Compound  Space group  Method  Result
rhombohedral CuFeO<sub>3</sub>  R-3  r2SCAN+U  density 5.70 g/cm³; energy above competing phases 32 meV/atom
monoclinic Ti<sub>2</sub>SnS<sub>5</sub>  C2/m  r2SCAN+rVV10  density 3.57 g/cm³; energy above competing phases 43 meV/atom; cohesive energy 4.81 eV/atom
PdUO4  P21/c  r2SCAN  density 8.18 g/cm³; cohesive energy 5.79 eV/atom
tetragonal MgCoGe  P4/nmm  r2SCAN  density 5.69 g/cm³; energy above competing phases -1 meV/atom; cohesive energy 3.65 eV/atom; states at Fermi level 0.41 per eV per atom
orthorhombic CaLaNi<sub>10</sub>H  Cmmm  r2SCAN  density 7.63 g/cm³; energy above competing phases 50 meV/atom; cohesive energy 4.38 eV/atom; states at Fermi level 0.76 per eV per atom
Gd2MgPd2  P4/mbm  PBE  density 7.94 g/cm³; energy above competing phases 0 meV/atom; cohesive energy 4.01 eV/atom; states at Fermi level 0.79 per eV per atom
trigonal Rb<sub>2</sub>CoSe<sub>2</sub>F  P-3m1  r2SCAN+rVV10  density 5.18 g/cm³; energy above competing phases 63 meV/atom; cohesive energy 3.57 eV/atom
Y2Ni2BiSb  Cm  r2SCAN  density 7.97 g/cm³; energy above competing phases 1 meV/atom; cohesive energy 4.60 eV/atom